{"formula": "wurtzite AlAs", "case": "+2.4% strain along [0001], no Poisson relaxation", "xc": "r2SCAN", "average nearest-neighbour interatomic distance [Å]": 2.469, "d_min(As–first shell) [Å]": 2.469, "d_max from As to its first coordination shell [Å]": 2.506}
{"formula": "FeBe3", "sg": "P4/mmm, no. 123", "case": "-1.6% [110] uniaxial strain", "xc": "r2SCAN", "remark": "not the ground state", "density of states N(E) averaged over approximately EF ± 0.4 eV [states/eV per atom]": 0.353, "highest zone-center phonon frequency of the computed cell [cm-1]": 620.2, "highest spin moment of any atom [Bohr magnetons]": 1.675, "strain energy [meV/atom]": 1.764, "uniaxial stress (tension positive) [GPa]": -4.078}
{"formula": "Sr3Y2O6", "sg": "I4/mmm, no. 139", "case": "at the lattice parameters of Sr3Sc2O6", "xc": "r2SCAN", "minimum optical phonon frequency ω_min at the Γ point (imaginary modes negative) [cm-1]": -93.47, "direction-averaged optical dielectric constant": 3.743, "direction-averaged n(0)": 1.935, "Δn (ne − no)": 0.019}
{"formula": "ZnCdTi4O10", "sg": "Amm2, no. 38", "xc": "PBEsol", "bulk modulus B [GPa]": 93}
{"formula": "W4Mo3", "sg": "R-3m, no. 166", "xc": "AM05", "density of states N(E) averaged over approximately EF ± 0.2 eV [states/eV per atom]": 0.507}
{"formula": "PtB", "sg": "Cmcm, no. 63", "case": "at the lattice parameters of NiB", "xc": "HISS", "remark": "without LO-TO splitting", "highest phonon wavenumber at q = 0 (without LO–TO splitting) [cm-1]": 946}
{"formula": "tungstenite (WS2)", "sg": "P63/mmc, no. 194", "case": "ε_biax = -2% in the (0001) plane", "xc": "r2SCAN+D3(BJ)", "strain energy [meV/atom]": 14.89, "average of the two in-plane principal stresses (tension taken as positive) [GPa]": -6.746}
{"formula": "ZnCd2Al3Bi3S3", "sg": "Cm, no. 8", "xc": "r2SCAN", "avg. NN distance at the S site (4 neighbors) [Å]": 2.534}
{"formula": "Li3PTeSe3", "sg": "Cm, no. 8", "case": "ε_biax = +1.5% in the (100) plane", "xc": "PBEsol", "low-frequency dielectric constant": 10.3}
{"formula": "Rh2Cd3AuZn6", "sg": "I4mm", "xc": "PET-OMat-S (machine-learned potential)", "bulk modulus B [GPa]": 83}
{"formula": "SrScSn", "sg": "P4/nmm, no. 129", "xc": "PBEsol", "minimum optical phonon frequency ω_min at the Γ point (imaginary modes negative) [cm-1]": 77.67}
{"formula": "CaSiP2O8", "sg": "C2/m, no. 12", "xc": "MACE-MPA-0 (machine-learned potential)", "isotropic shear modulus μ (Hill approximation) [GPa]": 64.96, "E_Hill [GPa]": 155.4, "Poisson's ratio from the Hill-averaged bulk and shear moduli": 0.196, "longitudinal wave velocity of the polycrystalline aggregate [km/s]": 7.424, "polycrystalline shear wave velocity [km/s]": 4.565, "θD from the mean sound velocity [K]": 665.3}